[r²SCAN+rVV10] pristine Mo(110), surface Mo atom (bonded to 10 Mo, and to Cl of the adsorbate; level with the adsorbate-free surface's top heavy atom; one of 6 alike) beside intact adsorbed MoCl5, coverage = 0.89/nm2 (remark: may be in another magnetic state; at best metastable, as a reacted form is lower): shortest bond length Mo-Mo = 2.66 Å, longest bond length Mo-Mo = 3.17 Å, bond length Mo-Cl (to the adsorbate) = 2.68 Å